Computed values

* Ge7Sn3 (space group Cm): DFT (PBEsol) density of states within about 0.4 eV of the Fermi level 0.131 states/eV per atom
* BS3Tl (010) (space group P21/c), 5.9-Å-thick slab: HSE06@PBE ionization energy 5.34 eV
* LuNbO4 (space group P21): DFT (PBE) elastic Debye temperature 458.4 K
* Co3Fe2 (001) (space group I4/mmm), 21.2-Å-thick slab: DFT (PBE) work function 4.10 eV
* Mo2W (010) (space group Fmmm), 4.4-Å-thick slab: r2SCAN meta-GGA mean distance to the nearest neighbour 2.574 Å, distance between the film's outermost nuclei 2.045 Å, shortest distance between two atoms 2.569 Å
* Pb5S4Te (110) (space group C2/m), 8.2-Å-thick slab: DFT-LDA electron affinity 3.87 eV
* FeMnNi (space group I4mm): MEAM (force field) volume 11.8 Å³/atom
* InNi2Zr2 (space group P4/mbm): DFT (PBE) energy of formation -0.52 eV/atom
* BiSbV3 (space group R-3m): WC density of states within about 0.4 eV of the Fermi level 0.926 states/eV per atom
* K3NaTe2 (space group P-4m2): DFT-LDA volume 38.7 Å³/atom
* HfSi2Ti (010) (space group P21/m), 7.4-Å-thick slab: DFT (PBEsol) (remark: doubtful: it includes the strain energy of another functional's geometry) surface energy 2.09 J/m2
* KLiTaNbO6 (space group R3): SevenNet-0 (machine-learned potential) energy of formation -2.56 eV/atom
* Hf3SSe5 (space group P31m): MS2 hole mass (harmonic mean over directions) 0.440 m_e
* L12 lanthanum tristannide (111), 10.9-Å-thick slab: DFT (PBEsol) (remark: doubtful) density of states within about 0.2 eV of the Fermi level 0.724 states/eV per atom
* AuAgIn (space group R3m), (11-20) surface, 6.2 Å film: r2SCAN meta-GGA (remark: doubtful: the k-mesh, or the interpolation on it, may be too coarse) density of states within about 0.2 eV of the Fermi level 0.364 states/eV per atom
* In3Ga2As5 (space group Cm), (010) surface, 8.5 Å film: PET-OMAD-S (machine-learned potential) surface energy 0.54 J/m2
* Al4Co2NiPt (space group P4/mmm): PET-OMat-S (machine-learned potential) lowest optical phonon at the zone centre (negative if imaginary) 67.16 cm⁻¹
* GeSi (space group Amm2), Co at the Si position (Co_Si) (next to 4 Ge), biaxially strained by -1.2% in the (100) plane ({110} in cubic notation), substituted fraction 1/16: DFT (PBE) substitution energy 1.37 eV
* TaV4 (space group C2/m), (110) surface, 8.1 Å film: DFT (PBE) work function 4.20 eV
* STeZn2 (11-20) (space group P3m1), 8.1-Å-thick slab: DFT (PBEsol) ionization energy 5.49 eV
* SnSTe, sheet: PBE+D3(BJ) density of states within about 0.4 eV of the Fermi level 0.263 states/eV per atom
* GaN4Sc3 (space group P4/mmm), Si at the N position (Si_N) (next to 6 Sc), x_Si = 12.5%: DFT (PBE) lattice constant a 3.386 Å, lattice constant c 8.853 Å, mean distance from the doped site to its 6 nearest neighbours 2.448 Å, change in volume per atom 13.95 %
* Pt3Se5Te (space group P3m1), neutral Se on the Te site (Se_Te), 36-atom host supercell: r2SCAN+D3(BJ) mean outward shift of the defect site's first shell of neighbours -0.046 Å, largest shift of a host atom 0.124 Å
* AlCl2CrO2 (space group Pmm2): rev-vdW-DF2 calculated band gap 1.04 eV
* KSbSe2 (001) (space group P2/c), 12.5-Å-thick slab: DFT (PBEsol) electron affinity 4.00 eV
* GeMoSi (110) (space group I4mm), 6.9-Å-thick slab: optB88-vdW (remark: doubtful: it includes the strain energy of another functional's geometry) surface energy 1.94 J/m2
* InSbTe3, freestanding sheet: DFT (PBEsol) (remark: doubtful: the average over energy may be far from the value at the Fermi level itself, and can even change the other way) density of states within about 0.4 eV of the Fermi level 0.167 states/eV per atom
* Si2CGe (space group P3m1), N substituting for C (site 3 of 4), 1 in 12: DFT (PBE) substitution energy -0.33 eV
* CdCl4Mn (space group C2/m), freestanding sheet, 2-layer: rev-vdW-DF2 net moment 0.83 μB/atom
* WMoS2Se2 (space group Cm), sheet, 1 layer: MACE-MPA-0+D3(BJ) (machine-learned potential) cleavage energy 0.50 J/m2
* Al2Ni3Sb2 (space group Cm): DFT (PBE) lowest optical phonon at the zone centre (negative if imaginary) 106.8 cm⁻¹
* Cd2SSe (space group P3m1): DFT (PBE) lattice constant a 4.287 Å, lattice constant c 6.999 Å, density 5.007 g/cm³, mean distance to the nearest neighbour 2.597 Å, mean distance from Se to its 4 nearest neighbours 2.663 Å